SiTi (Fm-3m) ((001) biaxial strain, ε = -1%) was studied in r²SCAN, where its minimum optical phonon frequency ω_min at the Γ point (imaginary modes negative) equals 393.0 cm⁻¹.

Within MACE-MPA-0 (machine-learned potential), PbRu3O8 (C2/m) is found to have a minimum optical phonon frequency ω_min at the Γ point (imaginary modes negative) of 53.76 cm⁻¹.

Ruddlesden-Popper Sr2HfO4 (I4/mmm) was studied in optB88-vdW, where its minimum optical phonon frequency ω_min at the Γ point (imaginary modes negative) equals 48.64 cm⁻¹.

Within GGA-PBE, fluorite ZrO2 (at 8 gigapascals) is found to have a minimum optical phonon frequency ω_min at the Γ point (imaginary modes negative) of 252.2 cm⁻¹.

Within GGA-PBE, an ultrathin sheet of SnO2 is found to have a minimum optical phonon frequency ω_min at the Γ point (imaginary modes negative) of 382.6 cm⁻¹.

Within PET-OMat-S+D3(BJ) (machine-learned potential), wurtzite CdSe (+0.5% [0001] uniaxial strain) is found to have a minimum optical phonon frequency ω_min at the Γ point (imaginary modes negative) of 32.72 cm⁻¹.

HfTiCN (P4/mmm) (constrained to the HfZrCN lattice) was studied in PET-OMAD-S (machine-learned potential), where its minimum optical phonon frequency ω_min at the Γ point (imaginary modes negative) equals 185.5 cm⁻¹.

BiSb6 (C2/m) was studied in MACE-MPA-0 (machine-learned potential), where its minimum optical phonon frequency ω_min at the Γ point (imaginary modes negative) equals 26.65 cm⁻¹.